DFT results

At the r2SCAN+rVV10 level, a C atom (bonded to 3 H and C) of intact adsorbed EtSH on bare Pt(111) slab (coverage 0.94 per nm²) shows a C-H bond length (min) of 1.09 angstrom, a longest C-H bond distance of 1.10 angstrom, an internuclear distance of the carbon-carbon bond of 1.51 angstrom and a vertical offset Δz from the highest non-H atom of the pre-adsorption surface of 3.4 angstrom.
At the r2SCAN+rVV10 level, a C atom (bonded to 3 H and N; one of 6 alike) of intact adsorbed HfCp(NMe2)3 on fluorinated monoclinic HfO2(001) surface with 7.6 bridging F atoms per nm² (coverage 0.95 per nm²) (remark: one of several forms of this termination; the surface is metastable, as it has a lower form) shows a C-H bond length (min) of 1.08 angstrom, a longest C-H bond distance of 1.10 angstrom, a carbon–nitrogen bond length of 1.46 angstrom and a vertical offset Δz from the highest non-H atom of the pre-adsorption surface of 2.8 angstrom.